First-principles data

Compound	Case	Theory	Remark	Removal energy (at the easiest site found, with any ligands taken from the surface) [eV]
hydroxylated monoclinic ZrO2(001), with 7.5 bridging OH per nm², after adsorbing 3.7 HF per nm²	removal of one surface atom as ZrF4(g), 1.07 nm² cell	RPBE//r2SCAN+rVV10	not checked against measurements; an upper bound	2.64
4H-SiC(000-1) surface with every top-layer C capped by one H, after 12.2 H per nm² are exchanged for Br	removal of one surface atom as CBr4(g), periodic surface cell, 0.98 nm² in area	HSE06//r2SCAN+rVV10	not checked against measurements; a rebuilt layer, which a real surface needn't reach; an upper bound; on the hexagonally stacked one of this polytype's two terraces	3.28
Ge(100)-(2×1) with each dimer capped by two Cl, one per atom, plus 0.8 adsorbed O per nm²	removal of one surface atom as GeO(g), periodic surface cell, 1.28 nm² in area	r2SCAN+rVV10	not checked against measurements; a rebuilt layer, which a real surface needn't reach; an upper bound	3.87
clean Al(100) surface after uptake of 9.4 N atoms/nm²	removal of one surface atom as Al(g), periodic surface cell, 1.27 nm² in area	rev-vdW-DF2//r2SCAN+rVV10	not checked against measurements; a rebuilt layer, which a real surface needn't reach; an upper bound	4.13
initially bare Si0.5Ge0.5(100)-p(2×2) with buckled dimers after adsorption of 8.2 Cl per nm²	removal of one surface atom as SiCl2(g), periodic surface cell, 1.23 nm² in area	r2SCAN+rVV10	not checked against measurements; a rebuilt layer, which a real surface needn't reach; an upper bound; one random arrangement of the alloy	2.95
I-adsorbed InP(110) (θ = 2.7 I/nm², initially adsorbate-free surface)	removal of one surface atom as PI3(g), periodic surface cell, 1.47 nm² in area	HSE06//r2SCAN+rVV10	not checked against measurements; a rebuilt layer, which a real surface needn't reach; an upper bound	4.14
GaN(0001) with 75% of the surface Ga atoms terminated by NH2 and 25% by NH3, after adsorption of 1.9 HF/nm²	removal of one surface atom as NH3(g), periodic surface cell, 1.05 nm² in area	r2SCAN+rVV10	not checked against measurements; an upper bound; the polar slab has an unscreened field	0.34
pristine rutile SnO2(110) after adsorption of 7.0 HF/nm²	removal of one surface atom as SnF4(g), periodic surface cell, 1.29 nm² in area	rev-vdW-DF2//r2SCAN+rVV10	not checked against measurements; an upper bound; sensitive to the slab's thickness	4.18
clean Ta(110) surface after uptake of 6.5 Cl atoms/nm²	removal of one surface atom as TaCl5(g), periodic surface cell, 0.92 nm² in area	rev-vdW-DF2//r2SCAN+rVV10	not checked against measurements; an upper bound	9.56
clean Nb(110) surface after uptake of 19.6 O atoms/nm²	removal of one surface atom as NbO2(g), periodic surface cell, 0.92 nm² in area	r2SCAN+rVV10	not checked against measurements; a rebuilt layer, which a real surface needn't reach; an upper bound	10.19
O-adsorbed GaAs(110) (θ = 8.9 O/nm², initially adsorbate-free surface)	removal of one surface atom as GaO(g), periodic surface cell, 1.35 nm² in area	RPBE//r2SCAN+rVV10	not checked against measurements; a rebuilt layer, which a real surface needn't reach; an upper bound	4.75
initially bare AlN(10-10), after adsorbing 6.5 Cl per nm²	removal of one surface atom as AlCl3(g), 0.93 nm² cell	RPBE//r2SCAN+rVV10	not checked against measurements; a rebuilt layer, which a real surface needn't reach; an upper bound	4.22
Si(100)-(2×1), with one Br on each dimer atom, after replacing 3.4 Br per nm² by F	removal of one surface atom as SiF4(g), 1.18 nm² cell	r2SCAN+rVV10	not checked against measurements; an upper bound	4.53
clean Rh(111) surface after uptake of 4.0 Br atoms/nm²	removal of one surface atom as RhBr3(g), periodic surface cell, 0.75 nm² in area	RPBE//r2SCAN+rVV10	not checked against measurements; an upper bound; its electronic state is in doubt; r2SCAN+rVV10's magnetism here may be an artefact	5.84
initially bare In0.5Ga0.5As(110), after adsorbing 12.3 Cl per nm²	removal of one surface atom as InCl3(g), 1.46 nm² cell	rev-vdW-DF2//r2SCAN+rVV10	not checked against measurements; a rebuilt layer, which a real surface needn't reach; an upper bound; the alloy is an ordered stand-in	2.63
Ir(111) + 0.25 ML O (fcc hollow, 2×2) + 11.8 F/nm²	removal of one surface atom as IrF3(g), periodic surface cell, 1.02 nm² in area	RPBE//r2SCAN+rVV10	not checked against measurements; a rebuilt layer, which a real surface needn't reach; an upper bound; r2SCAN+rVV10's magnetism here may be an artefact	2.27
SrO-terminated, hydroxylated and reconstructed tetragonal SrTiO3(001) surface with two-Sr-bridging OH and lattice OH, after exchanging 6.6 OH per nm² for Cl	removal of one surface atom as TiCl4(g), periodic surface cell, 1.21 nm² in area	RPBE//r2SCAN+rVV10	not checked against measurements; a rebuilt layer, which a real surface needn't reach; an upper bound	5.92
surface obtained from clean α-Al2O3(1-102) by exchanging 8.2 O/nm² for 2 F apiece	removal of one surface atom as AlF3(g), periodic surface cell, 1.22 nm² in area	RPBE//r2SCAN+rVV10	not checked against measurements; a rebuilt layer, which a real surface needn't reach; an upper bound	2.18
initially unpassivated cubic TaN(100) with hydrogen adsorbed to an areal density of 1.3 atoms/nm²	removal of one surface atom as TaH(g), periodic surface cell, 0.77 nm² in area	rev-vdW-DF2//r2SCAN+rVV10	not checked against measurements; an upper bound; the starting surface has a lower form	9.17
α-quartz SiO2(10-10) with 7.6 vicinal silanols per nm², after adsorbing 3.1 HF per nm²	removal of one surface atom as H2O(g), periodic surface cell, 1.31 nm² in area	HSE06//r2SCAN+rVV10	not checked against measurements; an upper bound	0.38
diamond(111), with one H on each top C atom, after adsorbing 9.1 O per nm²	removal of one surface atom as CO2(g), periodic surface cell, 0.88 nm² in area	RPBE//r2SCAN+rVV10	not checked against measurements; an upper bound	2.73
initially bare ZrN(100), after replacing 2.4 N per nm² by 3 Cl each	removal of one surface atom as ZrCl4(g), 0.84 nm² cell	rev-vdW-DF2//r2SCAN+rVV10	not checked against measurements; an upper bound	5.33
aminated m-HfO2(001) surface with 3.8 bridging NH2 and 3.8 bridging OH groups per nm², following uptake of 7.6 HF molecules per nm²	removal of one surface atom as H2O(g), periodic surface cell, 1.05 nm² in area	r2SCAN+rVV10	not checked against measurements; a rebuilt layer, which a real surface needn't reach; an upper bound; the starting surface has a lower form	2.10
24.6 O atoms nm⁻² on initially bare CoSi2(111) ending in a Si-Co-Si trilayer	removal of one surface atom as Co(g), periodic surface cell, 1.10 nm² in area	rev-vdW-DF2//r2SCAN+rVV10	not checked against measurements; a rebuilt layer, which a real surface needn't reach; an upper bound; the slab may be too thin	5.48